Computed values

| compound | space group | case | theory | remark | defect formation energy [eV] |
|---|---|---|---|---|---|
| aluminum niobium oxide (AlNbO4) | #18 | neutral O-site vacancy (VO) (next to 1 Al and 2 Nb), vs. pure elements, 24 atoms/cell | rSCAN | doubtful: it includes the strain energy of another functional's geometry | 6.29 |
| In-Al compound InAl8 | #139 | neutral Al-site vacancy (VAl) (next to 11 Al and 1 In), 27-site supercell, μ_Al at the Al-rich limit | r2SCAN meta-GGA | doubtful | 0.42 |
| Ca5MnSe6 | C2/m | neutral Mn interstitial, 36-atom cell, from the pure elements | DFT (PBEsol) | - | 2.37 |
| In3Al4P6As | Cm | neutral In vacancy (site 3 of 3), 42-atom cell, from the pure elements | r2SCAN meta-GGA | doubtful | 4.49 |
| Pb8Se3Te5 | #25 | neutral Pb-site vacancy (VPb) (site 2 of 6), vs. pure elements, 32 atoms/cell | DFT (PBEsol) | - | 1.88 |
| MoPt6Pd | P4/mmm | neutral Mo vacancy, 32-atom cell, from the pure elements | SevenNet-0 (machine-learned potential) | - | 2.27 |
| InGa6AlN8 | P-4m2 | neutral In-on-Ga antisite (site 1 of 2), 32-atom cell, from the pure elements | HSE06 hybrid DFT | doubtful: it includes the strain energy of another functional's geometry | 1.55 |
| InGaAsSb | #31 | neutral Sb-on-As antisite defect (SbAs), vs. pure elements, 32 atoms/cell | r2SCAN+SOC | doubtful: it includes the strain energy of another functional's geometry | 0.33 |